First-principles data

rhombohedral Sc4Pt3Cu in R-3m, rhombohedral, neutral Sc vacancy defect, 6c position, (x, y, z) = (0, 0, 0.13), scandium-rich environment | r²SCAN (remark: ends as Cu on Sc's site beside a vacancy of Cu) | change of net moment 0.0 μB
trigonal Fe5Si in P-3m1, trigonal, neutral Si vacancy defect, Si-rich conditions | r²SCAN (remark: ends as Fe on Si's site, 4.7 Å from a vacancy of Fe) | change of net moment 1.3 μB
cubic Cd3ZnSe4 in P-43m, cubic, neutral Cd vacancy defect, Cd-rich conditions | r²SCAN+rVV10 | change of net moment 0.0 μB
orthorhombic Sc5Rh2In4 in Pbam, orthorhombic, neutral In vacancy defect, Wyckoff site 4h, x = 0.2, y = 0.57, z = 0.5, indium-rich growth | r²SCAN (remark: ends as Rh on In's site beside a vacancy of Rh) | change of net moment 0.0 μB
hexagonal Ba3SbBO3 in P6_3/mmc, hexagonal, neutral B vacancy defect, B-rich conditions | r²SCAN+rVV10 (remark: ends as another defect, in which one Sb atom has left its own site and ends 1.3 Å from the empty one) | change of net moment 1 μB
Ag2CdSiSe4 in I-42m, neutral Cd vacancy, Cd-rich | r²SCAN+rVV10 (remark: ends as Ag on Cd's site beside a vacancy of Ag) | change of net moment 0.0 μB
Sr2AuN in Cmcm, neutral Sr vacancy, site 4c at 0 0.29 0.25, Sr-rich | r²SCAN (remark: ends as Au on Sr's site beside a vacancy of Au) | change of net moment 0.0 μB
tetragonal Cr2Al in I4/mmm, tetragonal, neutral Al vacancy defect, Al-rich conditions | r²SCAN (remark: ends as Cr on Al's site beside a vacancy of Cr) | change of net moment 0.3 μB
cubic MgCu4Sn in F-43m, cubic, neutral Sn vacancy defect, Sn-rich conditions | r²SCAN (remark: ends as Mg on Sn's site beside a vacancy of Mg) | change of net moment 0.0 μB
tetragonal CuInGeS4 in I-4, tetragonal, neutral In vacancy defect, In-rich conditions | r²SCAN (remark: ends as Cu on In's site beside a vacancy of Cu) | change of net moment 2.9 μB
Co2TaAl in Fm-3m, neutral Al vacancy, Al-rich | r²SCAN (remark: ends as Co on Al's site beside a vacancy of Co) | change of net moment -1 μB
tetragonal Y4ScRu5 in P4/mmm, tetragonal, neutral Y vacancy defect, at (0, 0, 0.19), Wyckoff 2g, in the Y-rich regime | r²SCAN (remark: ends as Ru on Y's site beside a vacancy of Ru) | change of net moment 0.0 μB
hexagonal YPt4In4 in P6_3/mmc, hexagonal, neutral Y vacancy defect, Y-rich conditions | r²SCAN (remark: ends as In on Y's site, 4.9 Å from a vacancy of In) | change of net moment 0.0 μB
hexagonal MnFe6Ge6 in P6/mmm, hexagonal, neutral Fe vacancy defect, Fe-rich conditions | r²SCAN (remark: ends as Mn on Fe's site, 4.8 Å from a vacancy of Mn) | change of net moment -4.3 μB
chalcopyrite InGaP2, neutral In vacancy defect, In-rich conditions | r²SCAN (remark: ends as P on In's site beside a vacancy of P) | change of net moment 1 μB
cubic In4SnS4 in Pa-3, cubic, neutral In vacancy defect, 24d site (0.03, 0.57, 0.73), In-rich conditions | r²SCAN+rVV10 (remark: ends as Sn on In's site beside a vacancy of Sn) | change of net moment 1 μB
ZrAl3-type Pd3In in I4/mmm, tetragonal, neutral In vacancy defect, In-rich conditions | r²SCAN (remark: ends as Pd on In's site, 5.0 Å from a vacancy of Pd) | change of net moment 0.0 μB
SrMgPd in Pnma, neutral Sr vacancy, Sr-rich | r²SCAN (remark: ends as Mg on Sr's site beside a vacancy of Mg) | change of net moment 0.0 μB
orthorhombic Ca2AuN in Cmcm, orthorhombic, neutral Ca vacancy defect, 4c position, (x, y, z) = (0, 0.28, 0.25), calcium-rich environment | r²SCAN (remark: ends as Au on Ca's site beside a vacancy of Au) | change of net moment 0.0 μB
rhombohedral Cu17In2 in R-3m, rhombohedral, neutral In vacancy defect, In-rich conditions | r²SCAN (remark: ends as another defect, in which one Cu atom has moved into the empty site) | change of net moment 0.0 μB
triclinic AgPdF6 in P-1, triclinic, neutral Pd vacancy defect, Pd-rich conditions | r²SCAN (remark: ends as Ag on Pd's site beside a vacancy of Ag) | change of net moment 0.0 μB
monoclinic Ni2GeSi in P2_1/m, monoclinic, neutral Si vacancy defect, Si-rich conditions | r²SCAN (remark: ends as Ge on Si's site, 4.6 Å from a vacancy of Ge) | change of net moment 0.0 μB
hexagonal Laves phase MgCo2, neutral Mg vacancy defect, Mg-rich conditions | r²SCAN (remark: ends as Co on Mg's site beside a vacancy of Co) | change of net moment 0.8 μB
orthorhombic MnCoSi in Pnma, neutral Mn vacancy, Mn-rich | r²SCAN (remark: ends as Co on Mn's site beside a vacancy of Co) | change of net moment -4.1 μB